formula	case	method	remark	result
nitrided SiO2 on Si(001)	Si atom (bonded to 1 F at 1.58 Å and 3 O at 1.61 Å; bonded to the added F; 5.7 Å into the amorphous SiO2 from the other interface) at a Si dangling bond (backed by three O) with added F (charge 0; 5.6 Å into the amorphous SiO2 from the interface) in a stack	HSE06	one small model of the interface	intrinsic-atomic-orbital (IAO) charge of Si (ground state) 1.89 e
second transition state in the aqueous oxidation of the Si-Si bond of SiF3-Si(GeH3)3 (a cluster model of SiGe) by H2O2	3 further explicit waters, etchant at 1 mol/L, multistep oxidation; at this point: 2 Si-O bonds form, Si-Si breaks, O-O breaks and H transfer	B3LYP-D4/C-PCM	-	Si-Si distance (bond to the leaving group) 2.449 Å; magnitude of the imaginary frequency 476 cm-1; Si-O distance (forming bond) 2.877 Å; angle between the forming bond and the bond to the leaving group 101 degrees